{"compound": "TiTaMo2", "space_group": "Pmmm", "method": "SevenNet-l3i5 (machine-learned potential)", "VRH shear modulus G [GPa]": 37.17, "E_VRH [GPa]": 104.8, "Poisson's ratio from the Hill-averaged bulk and shear moduli": 0.409, "vL (polycrystal) [km/s]": 4.779, "shear sound speed (polycrystalline) [km/s]": 1.874, "elastic-constant Debye temperature TD [K]": 248.4}
{"compound": "Ni2AuGa", "space_group": "Fm-3m", "method": "GAM", "remark": "doubtful: the cell is unstable against strain in DFT", "VRH shear modulus G [GPa]": 28.58, "E_VRH [GPa]": 80.20, "C11 [GPa]": 140.3, "C12 [GPa]": 136.6, "C44 [GPa]": 86.70, "Poisson's ratio from the Hill-averaged bulk and shear moduli": 0.403}
{"compound": "MgHgSi2P4", "space_group": "I-4", "method": "PET-OMAD-S (machine-learned potential)", "VRH shear modulus G [GPa]": 34.50, "E_VRH [GPa]": 90.40, "C11 [GPa]": 116.6, "C12 [GPa]": 62.65, "C13 [GPa]": 65.13, "C33 [GPa]": 97.06}
{"compound": "ZrPtGe", "space_group": "P6_3mc", "method": "PET-OMat-S (machine-learned potential)", "VRH shear modulus G [GPa]": 57.51, "E_VRH [GPa]": 151.6, "ΔE (vs. F-43m phase) [meV/atom]": 65.06, "Poisson's ratio from the Hill-averaged bulk and shear moduli": 0.318, "vL (polycrystal) [km/s]": 4.444, "shear sound speed (polycrystalline) [km/s]": 2.295}
{"compound": "CaSn2Se3", "space_group": "P-3m1", "method": "DFT-PBEsol", "VRH shear modulus G [GPa]": 30.44, "E_VRH [GPa]": 76.96, "C11 [GPa]": 91.16, "C12 [GPa]": 28.18, "C13 [GPa]": 42.02}
{"compound": "TaMo2SiC4", "space_group": "P3m1", "method": "SevenNet-l3i5 (machine-learned potential)", "remark": "doubtful: it relaxed to a cell whose proportions differ from the given one's by over 8%", "VRH shear modulus G [GPa]": 41.29, "E_VRH [GPa]": 117.0, "C11 [GPa]": 325.2, "C12 [GPa]": 292.4, "C13 [GPa]": 124.7, "C33 [GPa]": 387.9}
{"compound": "Cs5AuO2Te", "space_group": "P4/mmm", "method": "DFT-PBEsol", "VRH shear modulus G [GPa]": 8.27, "E_VRH [GPa]": 21.86, "C11 [GPa]": 35.25, "C12 [GPa]": 8.82, "C13 [GPa]": 13.03}
{"compound": "PtSe2Br6", "space_group": "P-1", "method": "PET-OMat-S+D3(BJ) (machine-learned potential)", "VRH shear modulus G [GPa]": 5.03, "E_VRH [GPa]": 13.35, "Poisson's ratio from the Hill-averaged bulk and shear moduli": 0.328}
{"compound": "Cs2MgSiTe4", "space_group": "I-42m", "method": "PET-OMat-S (machine-learned potential)", "VRH shear modulus G [GPa]": 7.12, "E_VRH [GPa]": 18.44, "C11 [GPa]": 25.22, "C12 [GPa]": 9.75, "C13 [GPa]": 5.41, "C33 [GPa]": 45.92}
{"compound": "CaSnS2", "space_group": "P4/mmm", "method": "SevenNet-l3i5 (machine-learned potential)", "VRH shear modulus G [GPa]": 25.10, "E_VRH [GPa]": 64.20, "C11 [GPa]": 82.31, "C12 [GPa]": 45.94, "C13 [GPa]": 18.44, "C33 [GPa]": 105.5}
{"compound": "BaSr2O3", "space_group": "Immm", "method": "rigid-ion Morse (force field)", "VRH shear modulus G [GPa]": 36.22, "E_VRH [GPa]": 92.23, "Poisson's ratio from the Hill-averaged bulk and shear moduli": 0.273, "vL (polycrystal) [km/s]": 4.609, "shear sound speed (polycrystalline) [km/s]": 2.574, "elastic-constant Debye temperature TD [K]": 324.0}
{"compound": "CuAlTe2", "space_group": "I-42d", "method": "DFT-PBEsol", "VRH shear modulus G [GPa]": 25.37, "E_VRH [GPa]": 66.38, "C11 [GPa]": 79.87, "C12 [GPa]": 46.36, "C13 [GPa]": 47.09, "C33 [GPa]": 79.12}